crystal & symmetry & case & method & remark & result \\
\hline
cubic O$_{3}$Y$_{2}$ & - & migration of the $\mathrm{B_{Y}}$–$\mathrm{Vac_{Y}}$ pair, path: the lowest for long-range travel, charge -3 & DFT-HSE06 & not checked against measurements & migration barrier 2.52 eV \\
O replacing C in the Ti$_{3}$AlC(001) / a-HfO$_{2}$ / Ti$_{3}$AlC(001) stack & - & located in the electrode at a distance of 2.0 Å from interface #1, CN = 6 (Ti), areal concentration 7.2×10¹³ cm⁻² & DFT-HSE06 & one site in one model; run without spin & Bader charge of the O atom -1.60 e \\
amorphous SiO2 with 4.1 OH per nm² & - & etch step (*O)3SiF + H2S(g) → (*O)2SiF(SH) + *OH (H2S breaking the Si-O back bond), at the Si that starts bonded to F at 1.58, O at 1.60, O at 1.61 and O at 1.63 Å, whose 1.63 Å bond breaks, 1.45 nm² cell & HSE06-D3(BJ)//r2SCAN+rVV10 with a CCSD(T) cluster correction & not checked against measurements; one patch of a glass that a learned potential made; one site of one small amorphous model; the reference surface relaxed to a lower form; the surface is metastable, as it has a lower form & adsorption energy before reaction (negative if bound) -0.45 eV; reaction energy (from the separated reactants to the product) -0.28 eV \\
gas-phase reaction IrCp(CO)(SMe2) → IrCp(CO) + Me2S & - & - & a collision-limit estimate on ωB97M(2)//PBE0-D3(BJ) & not checked against measurements; a ground state's spin is unsure & log10 of an upper bound on the high-pressure rate constant in s⁻¹ (200 °C) -5.4; log10 of an upper bound on the high-pressure rate constant in s⁻¹ (300 °C) -1.0; log10 of an upper bound on the high-pressure rate constant in s⁻¹ (400 °C) 2.1 \\
the gas-phase dissociative ionization e⁻ + PtMe2 → PtMe + CH3⁺ + 2 e⁻ & - & - & CCSD(T)//ωB97X-D3(BJ) & not checked against measurements; includes a large, rough spin-orbit shift & thermochemical threshold energy at 0 K 12.59 eV \\
Ir(111), with a quarter layer of O in fcc hollows (2×2) & - & C atom (in CH3AlCl; bonded to 3 H and Al, and to Ir of the surface) of reacted AlMe2Cl (split into CH3AlCl (on Ir and O) and CH3 (on O)), coverage 0.98 per nm² & r2SCAN on r2SCAN+rVV10 geometries & other products may be lower & Bader charge of C (ground state) -0.48 e; Bader charge of C (with the core hole, counting its charge) -1.26 e; adsorbate's gain of Bader electrons with the core hole (which overstates the charge transfer) 0.63 \\
step in which adsorbed CH$_{3}$N(C)CH$_{2}$C(CH$_{2}$)O and adsorbed O react to give adsorbed CH$_{3}$N(C)CH$_{2}$C(CH)O and adsorbed OH on Ni(111) & - & - & harmonic transition-state theory on RPBE//rev-vdW-DF2 & - & log10 of the forward rate constant in s⁻¹ (200 °C, per site at unit coverages) 1.2; log10 of the forward rate constant in s⁻¹ (300 °C, per site at unit coverages) 3.3; log10 of the forward rate constant in s⁻¹ (400 °C, per site at unit coverages) 4.8; log10 of the backward rate constant in s⁻¹ (300 °C, per site at unit coverages) 5.6 \\
clean Mo(110) surface & - & reaction MoO2Cl2 → MoO2Cl* + Cl* at a full inhibitor layer of 3-hexyne (bound by hexyne → C6H9* + ½ H2; 3.3 per nm²), in-plane cell area 1.54 nm² & optB88-vdW//r2SCAN+rVV10 & not checked against measurements & reaction energy (from the separated reactants to the adsorbed products) -2.29 eV \\
tetragonal Ge$_{3}$IrSr & I4mm, no. 107 & geometry optimized at the r²SCAN level & DFT-PBEsol & - & product ρλ of resistivity and mean free path (constant mean free path, along a) 24.2 ×10⁻¹⁶ Ω m²; product ρλ of resistivity and mean free path (constant mean free path, along c) 14.6 ×10⁻¹⁶ Ω m²; product ρλ of resistivity and mean free path (constant mean free path, from the conductivity's mean over directions) 19.8 ×10⁻¹⁶ Ω m² \\
gas-phase reaction CuI + HCOOH → Cu(HCOO) + HI & - & - & ωB97X-D3(BJ) & - & Cu-O distance (new bond in the first product) 2.08 Å; Cu-O Mayer bond order (new bond in the first product) 0.78; Hirshfeld charge on the Cu in the first product 0.48 e; H-I distance (new bond in the second product) 1.61 Å; H-I Mayer bond order (new bond in the second product) 0.99 \\
amorphous InGaZnO4 of low density (5.24 g/cm³) & - & O atom (bonded to 2 In and 2 Zn; 3.72 Å from the defect) at interstitial H (charge -1; as a hydroxyl; nearest metals Ga at 2.5 Å, Zn at 2.5 Å, In at 2.7 Å, Zn at 3.0 Å and In at 3.1 Å) & DFT-r2SCAN & not checked against measurements; a learned potential made the glass; it may ionize in a larger cell; metals trap two of the electrons, and in HSE06 such forms are almost never as stable as charge +1; includes a lasting rearrangement of the glass; without the cell's charged background, about 0.2 eV higher per unit of positive charge; with the core hole its sign may differ & initial-state O 1s binding-energy shift (relative to its element's mean in the defect-free film) -0.68 eV; initial-state O 1s binding-energy shift (relative to the same atom without the defect) -0.23 eV \\
Si atom adsorbed on the Si termination of MnP-type IrSi(011) & - & bulk-terminated, minimum-surface-energy termination & DFT-r2SCAN & not checked against measurements; the perfect crystal would probably distort at 0 K; the crystal distorts easily, so it may depend on the cell & Vineyard attempt frequency (along [100]) 1.5 THz; magnitude of the saddle's imaginary frequency (along [100]) 3.1 THz \\
hydroxylated MgO(111), with 13.1 bridging OH per nm² & - & surface Mg atom (bonded to 5 O; 1.1 Å below the adsorbate-free surface's top heavy atom; one of 2 alike) beside intact adsorbed SiCl4, coverage 1.09 per nm² & r2SCAN on r2SCAN+rVV10 geometries & a bond of the surface opens & Bader charge of Mg (ground state) 1.66 e; Bader charge of Mg (with the core hole, counting its charge) 2.29 e; range of the initial-state Mg 2p3/2 shifts over the like atoms (highest less lowest) 0.05 eV \\
SiO$_{2}$ on 4H-SiC(0001) and (000-1) & - & Si atom (bonded to 4 C at 1.79 to 1.92 Å; 1.8 Å from the defect's centre; 1.4 Å into the 4H-SiC from the interface at the C face (000-1) of 4H-SiC) at a C dangling bond (backed by three Si) (charge -1; 0.8 Å into the 4H-SiC from the interface at the C face (000-1) of 4H-SiC) in a stack & HSE06 ΔSCF & atoms' shifts narrowly missed their lab check; one small model of the interface; the frozen core made Si's shifts 12% too large in test molecules & core-level Si 2p binding-energy shift (relative to the mean line inside the 4H-SiC without the defect) -1.01 eV \\
a-InGaZnO (In:Ga:Zn = 2:1:1) & - & Ga atom (with a share of the trapped electrons; neighbours O at 1.86 and 1.90 Å; H at 1.99 Å; nearest metal Ga at 2.48 Å; 1.99 Å from the defect) at an O vacancy holding one H (charge -1; as H on metal; the missing O was bonded to 1 In, 1 Ga and 1 Zn; nearest metals Zn at 1.9 Å, In at 2.2 Å, Ga at 2.4 Å, Ga at 3.0 Å and Ga at 3.4 Å) & DFT-r2SCAN & such values missed their lab check; a learned potential made the glass; metals trap two of the electrons, and in HSE06 such forms are almost never as stable as charge +1; includes a lasting rearrangement of the glass & quadrupole coupling C_Q of ⁷¹Ga 38.8 MHz; field-gradient asymmetry η 0.79 \\
amorphous In-Zn oxide (In:Zn = 1:3) & - & O atom (bonded to 1 In and 3 Zn; 2.57 Å from the defect) at interstitial H (charge -1; as H on metal; nearest metals Zn at 1.7 Å, Zn at 1.7 Å, Zn at 2.5 Å, Zn at 2.7 Å and Zn at 2.8 Å) & DFT-r2SCAN & not checked against measurements; a learned potential made the glass; usually not the lowest form at this charge; without the cell's charged background, about 0.2 eV higher per unit of positive charge; with the core hole its sign may differ & initial-state O 1s binding-energy shift (relative to its element's mean in the defect-free film) -0.15 eV; initial-state O 1s binding-energy shift (relative to the same atom without the defect) -0.17 eV \\